Calculated properties

formula  space group  system  method  remark  result
WTi2Si2C5  R3m  neutral Si_{W}, calculated in a cell of 40 atoms  BEEF-vdW  doubtful: the average over energy may be far from the value at the Fermi level itself, and can even change the other way  DOS within ~0.4 eV of EF 0.260 states/eV per atom
Pd7SnP2  Fmmm  Au_{Pd} (12-fold site), on 1 of 21 sublattice sites  GGA-PBEsol  -  DOS within ~0.4 eV of EF 0.445 states/eV per atom
Ru3Ir  P63/mmc  -  r2SCAN meta-GGA  -  DOS within ~0.4 eV of EF 0.814 states/eV per atom
ZrTi3NbN5  R3m  -  r2SCAN meta-GGA  -  DOS within ~0.4 eV of EF 0.404 states/eV per atom
CrRh3  Pm-3m  Pt_{Rh}, with 16.7% platinum  WC  -  DOS within ~0.4 eV of EF 1.057 states/eV per atom; spin polarization near EF 37.50 %; M_tot per cell 2.88 μ_B; maximum site-projected spin moment 1.978 μ_B
Co9PdB4P2  P1  small pair separation  SOGGA  -  DOS within ~0.4 eV of EF 0.981 states/eV per atom; spin polarization near EF -18.17 %; M_tot per cell 5.663 μ_B; maximum site-projected spin moment 0.644 μ_B
Zr2Ti2NbN5  R3m  neutral V_{Zr} (site 2 of 2), calculated in a cell of 40 atoms  r2SCAN meta-GGA  doubtful: the cells may differ in a second way, such as a distortion that only some of them made, so their differences needn't come from the stated change  DOS within ~0.4 eV of EF 0.344 states/eV per atom
Ba7BiSb2O2  I4/mmm  neutral H_{i}, calculated in a cell of 24 atoms  GAM  -  DOS within ~0.4 eV of EF 0.282 states/eV per atom
ZrVSe4  P21  neutral Zr_{V}, calculated in a cell of 24 atoms  HSE06 hybrid DFT  -  DOS within ~0.4 eV of EF 0.174 states/eV per atom; spin polarization near EF 51.03 %; M_tot per cell 3.21 μ_B; maximum site-projected spin moment 1.718 μ_B
LaRhIn  P31m  neutral Rh-on-In antisite, 27-atom cell  rev-vdW-DF2  -  DOS within ~0.4 eV of EF 0.720 states/eV per atom
Mg3YCu8  Cm  Ni substituting for Cu (site 1 of 4), 1 in 24  BEEF-vdW  -  DOS within ~0.4 eV of EF 0.464 states/eV per atom
Ca3LaTi4O12  Pm  S_{O} (site 4 of 8), on 1 of 24 sublattice sites  HSE06 hybrid DFT  -  DOS within ~0.4 eV of EF 0.149 states/eV per atom
V6IrNi  Pm-3  Ru substituting for Ir, 1 in 4  GAM  -  DOS within ~0.4 eV of EF 1.073 states/eV per atom
RaCrS2  P4/nmm  -  r2SCAN meta-GGA  -  DOS within ~0.4 eV of EF 0.173 states/eV per atom; spin polarization near EF 98.09 %; maximum site-projected spin moment 3.656 μ_B
Y8Bi2Te3S3  C2/m  -  GGA-PBEsol  -  DOS within ~0.4 eV of EF 0.405 states/eV per atom; enthalpy of mixing ΔH_mix from the Cmmm end members Y4BiTe3 and Y4BiS3 67.92 meV per atom
NbMo3  P4/mmm  Ti substituting for Nb, 1 in 8  r2SCAN meta-GGA  -  DOS within ~0.4 eV of EF 0.529 states/eV per atom
Ti2Zn3Al3  Pmmm  neutral V_{Zn} (next to 6 Al, 4 Ti and 2 Zn), calculated in a cell of 32 atoms  AM05  doubtful: the average over energy may be far from the value at the Fermi level itself, and can even change the other way  DOS within ~0.4 eV of EF 0.414 states/eV per atom
Nb4ZnC2P  P-6m2  Au_{Zn}, on 1 of 4 sublattice sites  optB88-vdW  -  DOS within ~0.4 eV of EF 0.338 states/eV per atom
V5Au  Cmmm  neutral antisite vanadium on the Au sublattice, calculated in a cell of 24 atoms  HSE12s  -  DOS within ~0.4 eV of EF 0.772 states/eV per atom
Mn3Fe6Pt2Pd  Pmm2  Al substituting for Pt (next to 6 Fe, 6 Mn, 1 Pd and 1 Pt), 1 in 4  GGA-PBEsol  -  DOS within ~0.4 eV of EF 0.980 states/eV per atom; spin polarization near EF -1.91 %; M_tot per cell 48.93 μ_B; maximum site-projected spin moment 3.037 μ_B
Ti5Co3  P63/mcm  neutral Ti interstitial, 32-atom cell  HSE06 hybrid DFT  -  DOS within ~0.4 eV of EF 0.600 states/eV per atom
Sr2TiRuO6  Fm-3m  Bi_{Ru}, on 1 of 4 sublattice sites  GGA-PBEsol  -  DOS within ~0.4 eV of EF 0.238 states/eV per atom; spin polarization near EF -53.14 %; M_tot per cell 6.914 μ_B; maximum site-projected spin moment 1.245 μ_B
La2Cu4GeP3  P-4m2  -  GGA-PBEsol  -  DOS within ~0.4 eV of EF 0.189 states/eV per atom
ordered Ta0.5Nb0.5  Fd-3m  -  rev-vdW-DF2  -  DOS within ~0.4 eV of EF 1.417 states/eV per atom